Computed values

Q: What does PBEsol on HSE06 geometries give for a substitutional Mn impurity at the Si site in zincblende Si0.5Ge0.5 (an ordered alloy, charge 0, spin 3/2, about C3v symmetry, nucleus: Mn with 4 Ge at 2.45 to 2.51 Å, part of the defect and with the most spin) (remark: transition-metal guests' couplings missed their lab check; may be spin-contaminated; sensitive to the k-mesh; the orbital term is left out, and may be large)?
A: The isotropic hyperfine constant a of ⁵⁵Mn is -38.0 MHz and the A_aniso(⁵⁵Mn) (A∥ = A_iso + 2A_aniso) is 12.4 MHz.